DFT results

HSE06 hybrid DFT run on yttrium aluminum garnet (Y₃Al₅O₁₂), Li-on-Y substitution finished: distance from the Li atom to its nearest neighbour, O (charge +4) = 1.96 Å, displacement of the Li atom from the lattice site (charge +4) = 0.73 Å, distance from the Li atom to its nearest neighbour, O (charge +1) = 1.93 Å, displacement of the Li atom from the lattice site (charge +1) = 0.77 Å, distance from the Li atom to its nearest neighbour, O (charge 0) = 2.00 Å, displacement of the Li atom from the lattice site (charge 0) = 0.71 Å
harmonic transition-state theory on r2SCAN+rVV10//rev-vdW-DF2 run on the reaction Mo(PF3)* → Mo* + PF3* on Si-terminated Mo5Si3(110) (remark: the same calculation in rev-vdW-DF2 missed its lab check on barriers; a ligand is bound by another atom than usual) finished: log10 of the forward rate constant in s⁻¹ (200 °C) = -0.8, log10 of the forward rate constant in s⁻¹ (300 °C) = 1.6, log10 of the forward rate constant in s⁻¹ (400 °C) = 3.3
one-shot HSE06 on r2SCAN+rVV10 orbitals and geometries run on unsupported (100) nanosheet comprising 6 cationic layers of orthorhombic Pca21-Hf₀.₅Zr₀.₅O₂, polar axis c, Hf and Zr in alternate planes, 1×2 cell, bare, doped with 1 Ce for Hf per 51 Å² cell, dopants in the middle layers (remark: not checked against measurements; the k-mesh can miss a band edge) finished: ionisation energy (face with the higher vacuum level before doping) = 8.36 eV, ionisation energy (face with the lower vacuum level before doping) = 8.11 eV, electron affinity (face with the higher vacuum level before doping) = 3.83 eV, electron affinity (face with the lower vacuum level before doping) = 3.59 eV, calculated band gap (counting any surface states) = 4.52 eV
r2SCAN-D4//rev-vdW-DF2 run on solid Lu(iPr-guan)3, molecular crystal, space group P-1, 2 formula units per primitive cell, hypothetical packing copied from the Er analogue (remark: the same calculation in rev-vdW-DF2 missed its lab check on differences between like compounds) finished: static sublimation energy (no vibrations) = 131.5 kJ/mol, sublimation enthalpy at 298 K = 128.0 kJ/mol, D4 dispersion part of the static sublimation energy = 99.4 kJ/mol